compound	case	theory	remark	result
Ti vacancy in a stack of monoclinic ZrO2(010) between TiN(001) electrodes with 5.5 more O per nm²	4.3 Å inside the electrode from interface 1, at a site bonded to 6 N, 9.2×10¹³ per cm²	HSE06	one site in one model; a hybrid's energy for a metal is a doubtful reference; not checked against measurements	formation energy at the electrode's Fermi level (against hcp Ti) 3.19 eV
an O vacancy in a stack of amorphous HfO2 between TiN(111) electrodes with 5.2 more O per nm²	3.6 Å from the electrode's outer plane at interface 1, in the amorphous HfO2, at a site bonded to 4 Hf, 8.6×10¹³ per cm²	HSE06	one site in one model; includes a wider rearrangement of the stack; includes a false magnetism of the electrode; far spins add noise; not checked against measurements	defect formation energy for electrons exchanged with the electrode Fermi level, with respect to O2 molecules 5.75 eV; energy to transfer this site's O into an inner interstitial site of the electrode (negative if energetically favourable) 6.74 eV; reaction energy for O scavenging from this site by an existing N vacancy in the electrode (negative = exothermic) 1.34 eV; energy change on moving this site's O atom to the closer interface (negative if energetically favorable) 0.20 eV